Simulation summary

Pt7Ti [C2/m], titanium-site tantalum (Ta_Ti), 1/4 substitution
functional: DFT (r2SCAN)
density of electronic states g(E) within roughly 0.4 eV on either side of the Fermi level: 0.780 states/eV per atom

L12 Ni3Pt [Pm-3m], nickel-site hafnium (Hf_Ni), 1/24 substitution
functional: DFT (r2SCAN)
density of electronic states g(E) within roughly 0.4 eV on either side of the Fermi level: 1.099 states/eV per atom
spin polarization P close to the Fermi level: -69.45 %
net spin magnetic moment per cell: 20.08 Bohr magnetons
largest atomic spin magnetic moment: 0.932 Bohr magnetons

PtRu5 [P-62m]
functional: r²SCAN+SOC
density of electronic states g(E) within roughly 0.4 eV on either side of the Fermi level: 0.901 states/eV per atom

Nb2BGe [P63/mmc]
functional: AM05
density of electronic states g(E) within roughly 0.4 eV on either side of the Fermi level: 0.457 states/eV per atom

Ni4HfP2 [P42/mnm], neutral phosphorus-on-nickel antisite (P_Ni), cell size N_atoms = 28
functional: TM
density of electronic states g(E) within roughly 0.4 eV on either side of the Fermi level: 0.586 states/eV per atom

In4Co2Sc3 [P-6], neutral cobalt vacancy defect (v_Co) (9-fold site), cell size N_atoms = 27
functional: r²SCAN+rVV10
density of electronic states g(E) within roughly 0.4 eV on either side of the Fermi level: 0.545 states/eV per atom
spin polarization P close to the Fermi level: -17.60 %
net spin magnetic moment per cell: 0.789 Bohr magnetons
largest atomic spin magnetic moment: 1.066 Bohr magnetons

LaIr2Al3 [P6/mmm], neutral Al interstitial, 36-atom cell
functional: DFT (r2SCAN)
density of electronic states g(E) within roughly 0.4 eV on either side of the Fermi level: 0.492 states/eV per atom

GaCuPt2 [P4/mmm], neutral copper-on-platinum antisite (Cu_Pt), cell size N_atoms = 32
functional: DFT (r2SCAN)
density of electronic states g(E) within roughly 0.4 eV on either side of the Fermi level: 0.206 states/eV per atom

Ga2Y8InMg5 [P4/mmm], middle one of the dopant pairs
functional: DFT (r2SCAN)
density of electronic states g(E) within roughly 0.4 eV on either side of the Fermi level: 0.730 states/eV per atom
pair binding energy (negative = bound): 0.038 eV

AlPtW4Nb2 [Pm]
functional: DFT (PBEsol)
density of electronic states g(E) within roughly 0.4 eV on either side of the Fermi level: 0.936 states/eV per atom
E_mix (ref. W6PtAl and Nb6PtAl, both Pm-3): 22.21 meV per atom

Ga6IrBa [P4/mmm], barium-site potassium (K_Ba), 1/4 substitution
functional: r²SCAN+SOC
density of electronic states g(E) within roughly 0.4 eV on either side of the Fermi level: 0.378 states/eV per atom

Bi2ScBa3O9 [P-3m1], bismuth-site germanium (Ge_Bi), 1/4 substitution
functional: MS0
density of electronic states g(E) within roughly 0.4 eV on either side of the Fermi level: 0.070 states/eV per atom

Cu2Ni3Ca [P6/mmm]
functional: hybrid DFT (HSE06)
density of electronic states g(E) within roughly 0.4 eV on either side of the Fermi level: 0.422 states/eV per atom

Y4SiPTe2 [P2/m], neutral carbon interstitial defect (C_i), cell size N_atoms = 32
functional: hybrid DFT (HSE06)
density of electronic states g(E) within roughly 0.4 eV on either side of the Fermi level: 0.251 states/eV per atom

Sr2Rh5Ge4 [Fmmm]
functional: DFT (PBEsol)
density of electronic states g(E) within roughly 0.4 eV on either side of the Fermi level: 0.388 states/eV per atom

Nb3TiC2Sn2 [P3m1]
functional: DFT (r2SCAN)
density of electronic states g(E) within roughly 0.4 eV on either side of the Fermi level: 0.507 states/eV per atom